Compound  Space group  Case  Functional  Result
tetragonal Zr₂PdAs₃  P4̄m2  -  r2SCAN+SOC  average DOS within approximately ±0.4 eV of the Fermi level 0.403 states/eV per atom
orthorhombic WIrRh₂  Cmcm  -  r2SCAN  average DOS within approximately ±0.4 eV of the Fermi level 0.657 states/eV per atom; maximum zone-centre phonon frequency ω_max of the modelled cell 240.6 cm-1; WIr₃–WRh₃ mixing energy (P63/mmc endmembers as reference) -7.354 meV/atom
orthorhombic Nb₄AgPd  Cmmm  -  WC  average DOS within approximately ±0.4 eV of the Fermi level 0.691 states/eV per atom
trigonal W₃VSi₂C₆  P3m1  -  WC  average DOS within approximately ±0.4 eV of the Fermi level 0.506 states/eV per atom
Ti4GeSi7  P4mm  on the lattice of W4GeSi7  r2SCAN  average DOS within approximately ±0.4 eV of the Fermi level 0.789 states/eV per atom
Rh2AlSi2  C2/m  -  HSE06  average DOS within approximately ±0.4 eV of the Fermi level 0.196 states/eV per atom
trigonal Ti₂Nb₄CN₅  P3m1  -  r2SCAN  average DOS within approximately ±0.4 eV of the Fermi level 0.330 states/eV per atom; spin polarisation near the Fermi level 17.48 %; largest on-site spin moment 0.550 μ_B
orthorhombic Ti₃TeSe  Cmcm  -  rMS-RPBEl  average DOS within approximately ±0.4 eV of the Fermi level 0.685 states/eV per atom
orthorhombic CoRhFeGa  Pmmm  -  r2SCAN  average DOS within approximately ±0.4 eV of the Fermi level 0.340 states/eV per atom; spin polarisation near the Fermi level 15.00 %; maximum zone-centre phonon frequency ω_max of the modelled cell 297.4 cm-1; largest on-site spin moment 3.256 μ_B; Co₂FeGa–Rh₂FeGa mixing energy (P4/mmm endmembers as reference) 12.94 meV/atom
orthorhombic Fe₃Ni₃Zn₂C₂  Fmmm  -  r2SCAN  average DOS within approximately ±0.4 eV of the Fermi level 0.628 states/eV per atom; spin polarisation near the Fermi level -25.92 %; maximum zone-centre phonon frequency ω_max of the modelled cell 729.0 cm-1; largest on-site spin moment 2.427 μ_B; Fe₃ZnC–Ni₃ZnC mixing energy (Pm3̄m endmembers as reference) -6.690 meV/atom
CrFe2ScN  P4/mmm  on the lattice of MoFe2ScN  optB88-vdW  average DOS within approximately ±0.4 eV of the Fermi level 1.008 states/eV per atom; spin polarisation near the Fermi level -6.38 %; largest on-site spin moment 1.583 μ_B
monoclinic Ca₅NbO₆  C2/m  uniaxial [100] strain of +2.4%, laterally clamped  optB86b-vdW  average DOS within approximately ±0.4 eV of the Fermi level 0.493 states/eV per atom
tetragonal ordered Ta₁.₅Nb₁.₅Ru  I4mm  -  HISS  average DOS within approximately ±0.4 eV of the Fermi level 0.370 states/eV per atom; Ta₃Ru–Nb₃Ru mixing energy (P4/mmm endmembers as reference) 14.08 meV/atom
tetragonal AuNi₂  I4/mmm  -  r2SCAN  average DOS within approximately ±0.4 eV of the Fermi level 0.945 states/eV per atom; spin polarisation near the Fermi level -67.42 %; maximum zone-centre phonon frequency ω_max of the modelled cell 257.3 cm-1; largest on-site spin moment 0.750 μ_B
trigonal ordered PbGe₃.₅Si₁.₅  P3m1  -  optB88-vdW  average DOS within approximately ±0.4 eV of the Fermi level 0.182 states/eV per atom
Ba3InO5  I4/mcm  -  WC  average DOS within approximately ±0.4 eV of the Fermi level 1.028 states/eV per atom